First-principles data

r²SCAN run on CuSiP2 in I-42d finished: formation energy per atom = -0.17 eV per atom
r²SCAN+rVV10 run on PtSi2As4 in R-3 finished: formation energy per atom = -0.30 eV per atom
r²SCAN run on Ge2Si in C2 finished: formation energy per atom = 0.01 eV per atom
r²SCAN run on Ti2B2N in R-3m finished: formation energy per atom = -1.37 eV per atom
r²SCAN+rVV10 run on AcSbS3 in P2_12_12_1 finished: formation energy per atom = -1.43 eV per atom
r²SCAN run on CrAgAl2 in Fm-3m finished: formation energy per atom = -0.01 eV per atom
r²SCAN+rVV10 run on Zn3ZrS5 in P6_3/mmc finished: formation energy per atom = -1.07 eV per atom
r²SCAN+rVV10 run on NiHfS3 in R-3m finished: formation energy per atom = -1.24 eV per atom
r²SCAN run on Ta2Mn in I4/mmm finished: formation energy per atom = -0.07 eV per atom
r²SCAN run on Mg2MnRuN4 in C2/m finished: formation energy per atom = -0.57 eV per atom
r²SCAN run on PdRuMoO6 in P-1 finished: formation energy per atom = -1.32 eV per atom
r²SCAN run on GeIrO3 in Pmn2_1 finished: formation energy per atom = -1.12 eV per atom
r²SCAN run on ZrFeAl4 in P4/nmm finished: formation energy per atom = -0.41 eV per atom
r²SCAN run on LaMnCoSi2 in P4/nmm finished: formation energy per atom = -0.65 eV per atom
r²SCAN+rVV10 run on Mn3RuGaSb5 in R3m finished: formation energy per atom = -0.13 eV per atom
r²SCAN run on Ta6GeBi in P4/nmm finished: formation energy per atom = -0.09 eV per atom
r²SCAN run on NaSrCd2GeBi in P2_1/m finished: formation energy per atom = -0.46 eV per atom
r²SCAN run on SrW5Ge3 in Pmma finished: formation energy per atom = -0.06 eV per atom
r²SCAN run on NaLiCuOF2 in P1 finished: formation energy per atom = -2.24 eV per atom
r²SCAN+U+rVV10 run on CoWO4(CO2) in Pc finished: formation energy per atom = -1.74 eV per atom
r²SCAN run on AlGe3N5 in Pna2_1 finished: formation energy per atom = -0.43 eV per atom
r²SCAN run on BaSnMoO6 in P-1, NSP calculation finished: formation energy per atom = -2.37 eV per atom
r²SCAN run on Ag2PtZrO5 in Pmn2_1 finished: formation energy per atom = -1.44 eV per atom
r²SCAN run on Cu2WO6 in P4_2/mnm finished: formation energy per atom = -1.27 eV per atom